am-InGaZnO4, Zn atom (bonded to 4 O; 3.47 Å from the defect) at an O vacancy (charge +2; the missing O was bonded to 1 In, 2 Ga and 1 Zn; nearest metals In at 2.3 Å, Zn at 2.3 Å, Ga at 2.4 Å, Ga at 2.7 Å and Ga at 2.9 Å) by HSE06 on r²SCAN geometries (remark: such values missed their lab check; a learned potential made the glass; includes a lasting rearrangement of the glass) -> quadrupole coupling C_Q of ⁶⁷Zn 21.9 MHz